First-principles data

transition-state theory on r²SCAN+rVV10 gives the reaction O-H* + Ru(EtCp)2 → O-Ru(EtCp)* + EtCpH (Ru(EtCp)2 = bis(ethylcyclopentadienyl)ruthenium) at a full inhibitor layer of (diethylamino)trimethylsilane (bound by SiMe3(NEt2) + H* → SiC3H9* + C4H11N; 0.7 per nm²) on methyl-functionalized amorphous SiO₂ (model of SiOCH) with 2.8 Si-CH₃/nm² and 1.4 OH/nm² (1.45 nm² cell, gas at 10 Pa) (remark: not checked against measurements; one patch of a glass that a learned potential made; the slab may have a lower form; with estimated vibrations) a k_B T² d ln k/dT for the reaction from the adsorbed state at 250 °C of 2.42 eV, a log10 of the pre-exponential factor for the reaction from the adsorbed state in s⁻¹ at 250 °C of 13.2, a log10(k/s⁻¹) from the adsorbed state at 250 °C of -10.1, a lg(k_rev/s⁻¹), T = 250 °C of 7.1, an Arrhenius activation energy for desorption of the gaseous product at 250 °C of 1.30 eV and a log10 of the prefactor of desorption of the gaseous product in s⁻¹ at 250 °C of 19.2.